Calculated properties

When an interstitial Co atom (Co(i)) in h-BN is calculated with r²SCAN+rVV10 with HSE06 band edges (remark: a lower state may be missing; a further charge may be stable), the highest stable defect charge state is 1 e and the lower end of the stable charge-state range is -1 e.